DFT results

the cesium palladium bromide Cs2PdBr4 (I4/mmm) was studied in the RPA on formation and cohesion (on PBEsol's orbitals), where its random-phase-approximation (RPA) formation energy equals -1.40 eV/atom and its E_coh (RPA) equals 2.67 eV/atom.
BaYPd2 (Pmmn) was studied in the RPA on formation and cohesion (on PBEsol's orbitals), where its random-phase-approximation (RPA) formation energy equals -0.70 eV/atom and its E_coh (RPA) equals 3.91 eV/atom.